Calculated properties

formula & symmetry & case & theory & result \\
\hline
HfTa$_{2}$C$_{2}$ & R$\bar{3}$m, No. 166 & - & r2SCAN & K$_{0}$ 261 GPa \\
Al2Ta6O11 & P-3m1 & - & r2SCAN, quasi-harmonic to first order & average linear CTE at 300 K (r2SCAN) 3.9 ppm/°C; r2SCAN average linear TEC in the range 300–1000 K 5.1 ppm/°C; thermodynamic Gruneisen parameter γ$_{th}$ at T = 300 K from the r2SCAN meta-GGA 0.97; (∂P/∂T)_V at 300 K (r2SCAN) 2.55 MPa/K \\
PaOsSb & F$\bar{4}$3m, No. 216 & - & HSE06 & calculated band gap E$_{g}$ 0.65 eV \\
In$_{2}$(PO$_{4}$)F & Pna2$_{1}$, No. 33 & temperature: 300 & Boltzmann equation in r2SCAN & mean relative phonon linewidth at 300 K (r2SCAN) 13.3 % \\
WMo$_{2}$Tc & Fm$\bar{3}$m, No. 225 & (111) slab & r2SCAN & surface energy per unit area 3.11 J m-2 \\
CdGa$_{4}$As$_{4}$S & R3m, No. 160 & (11$\bar{2}$0) slab & r2SCAN & surface energy per unit area 0.65 J m-2 \\
Ba$_{2}$MoO$_{5}$ & P2$_{1}$2$_{1}$2$_{1}$, No. 19 & - & r2SCAN & volume per atom 15.4 A^3/atom \\
Ga$_{2}$AlAs$_{3}$ & Imm2, No. 44 & - & HSEsol & calculated direct band gap 1.88 eV; crystal density 4.84 g cm⁻³ \\